{"formula": "UReO6", "sg": "P-3", "xc": "r2SCAN+rVV10", "net magnetic moment μ [μB/atom]": 0.0}
{"formula": "ZrMn2Fe6", "sg": "I41/amd", "case": "(105) surface", "xc": "r²SCAN", "surface energy γ [J m-2]": 2.1}
{"formula": "N16Ti3V4Zn9", "sg": "P-4", "case": "double counting: following, bands: pbesol, kelvin: 600", "xc": "PBEsol+DMFT at 600 K", "magnetic-ion contribution to the states at the poorer edge of the DMFT gap (0 if there is no gap or a wide band sets it) [%]": 0.00}
{"formula": "Co3Ta", "sg": "P6_3/mmc", "xc": "r²SCAN", "max. atomic moment [μB]": 1.10, "net magnetization [T]": 0.00, "absolute value of the spin polarization at EF [%]": 0.00, "ferromagnetic stabilization energy relative to the lowest competing magnetic order [meV per magnetic atom]": -5}
{"formula": "CCuTa4", "sg": "P-3m1", "xc": "r²SCAN", "cell volume per atom [A^3/atom]": 15}
{"formula": "IrO5W", "sg": "P-1", "xc": "r2SCAN+rVV10", "calculated density [g/cm³]": 9.58, "formation energy with respect to competing phases [meV per atom]": 36, "E_coh [eV atom⁻¹]": 6.04, "Fermi-level density of states [per eV per atom]": 0.24}
{"formula": "AgCuPdO2", "sg": "I4/mmm", "xc": "r²SCAN", "calculated density [g/cm³]": 8.32, "formation energy with respect to competing phases [meV per atom]": 251, "E_coh [eV atom⁻¹]": 3.63, "Fermi-level density of states [per eV per atom]": 0.48}
{"formula": "Cd3IrO6", "sg": "Ia-3", "xc": "r²SCAN", "max. atomic moment [μB]": 1.02, "net magnetization [T]": 0.00, "ferromagnetic stabilization energy relative to the lowest competing magnetic order [meV per magnetic atom]": -119}
{"formula": "Mn3Sn2Ti3(110) surface", "sg": "Pn-3m", "xc": "r²SCAN", "surface energy γ [J m-2]": 1.4}
{"formula": "BaSc2Sn3", "sg": "P-3m1", "xc": "r²SCAN", "remark": "the magnetic order is undecided", "net magnetic moment μ [μB/atom]": 0.0}
{"formula": "Mn2O(PO4)", "sg": "C2/c", "xc": "r2SCAN+U", "shear modulus G [GPa]": 58, "Young's modulus [GPa]": 151}
{"formula": "InN3NdV", "sg": "P2_1/c", "xc": "r²SCAN", "cell volume per atom [A^3/atom]": 15}